compound, functional, remark, harmonic free energy of adsorption at 10 Pa and 200 °C [eV], harmonic free energy of adsorption at 10 Pa and 300 °C [eV], harmonic free energy of adsorption at 10 Pa and 400 °C [eV]
Al(CH3)F2 adsorbed on the Mo (321) facet, r2SCAN+rVV10//rev-vdW-DF2, the same calculation in rev-vdW-DF2 missed its lab check on binding energies, -1.51, -1.25, -0.98